[r²SCAN with half a core hole] amorphous InGaZnO4, O atom (neighbours Ga at 1.91 Å (which has 4 O), Zn at 1.93 Å (4 O), Zn at 2.13 Å (4 O), In at 2.18 Å (3 O); 2.52 Å from the defect) at an O vacancy (charge 0; the missing O was bonded to 3 In and 1 Zn; nearest metals In at 1.3 Å, In at 2.1 Å, Zn at 2.2 Å, In at 2.9 Å and Ga at 3.0 Å) (remark: such values missed their lab check; a learned potential made the glass): shift of the onset of the O K-edge absorption (relative to the same atom without the defect) = -0.16 eV, shift of the centroid of the O K-edge absorption (relative to the same atom without the defect) = -0.24 eV